Formula	System	Theory	Computed widest gap in the density of states around EF [eV]	Computed E_gap (HOMO-LUMO) [eV]
Br6Ca2Pb	substitutional Cl on the Br site (next to 1 Ca and 2 Pb) in a sheet, 1/18 substitution	HSEsol	4.437	4.437